Simulation summary

Task: estimate the GGA-PBEsol result for orthorhombic HgGeSe$_2$ (100) [Pmn2$_1$] (3.9 Å film).
Answer: average nearest-neighbor distance 2.484 Å, distance between the top and bottom atomic planes of the slab 3.179 Å and shortest nearest-neighbor distance 2.382 Å

Task: estimate the GGA-PBE result for a Ge3SSeTe(010) slab [Cm] (film thickness 6.0 Å).
Answer: average nearest-neighbor distance 2.495 Å, distance between the top and bottom atomic planes of the slab 4.130 Å and shortest nearest-neighbor distance 2.221 Å

Q: What does GGA-PBEsol give for anatase-type zirconium dioxide (110) (5.7 Å film)?
A: The average nearest-neighbor distance is 1.954 Å, the distance between the top and bottom atomic planes of the slab is 4.577 Å and the shortest nearest-neighbor distance is 1.930 Å.

Q: What does GGA-PBEsol give for tr6-calcium digermanide (11$\bar{2}$0) (6.0 Å film)?
A: The average nearest-neighbor distance is 2.637 Å, the distance between the top and bottom atomic planes of the slab is 4.561 Å and the shortest nearest-neighbor distance is 2.460 Å.

Q: What does PBE+D3(BJ) give for a nanosheet of rhombohedral bismuth(III) telluride [R$\bar{3}$m] (1 layer)?
A: The average nearest-neighbor distance is 3.093 Å, the distance between the outermost atomic planes is 7.578 Å and the a-axis length is 4.346 Å.

Task: estimate the GGA-PBEsol result for B3 magnesium selenide (110) (10.5 Å film).
Answer: average nearest-neighbor distance 2.528 Å, distance between the top and bottom atomic planes of the slab 8.678 Å and shortest nearest-neighbor distance 2.494 Å

Task: estimate the GGA-PBEsol result for the (010) surface of PtNiGeSi [Pmc21] (11.8 Å film).
Answer: average nearest-neighbor distance 2.338 Å, distance between the top and bottom atomic planes of the slab 10.27 Å and shortest nearest-neighbor distance 2.302 Å

Q: What does GGA-PBEsol give for the (110) surface of Zr2PdZn [P4/mmm] (4.8 Å film)?
A: The average nearest-neighbor distance is 2.806 Å, the distance between the top and bottom atomic planes of the slab is 2.967 Å and the shortest nearest-neighbor distance is 2.772 Å.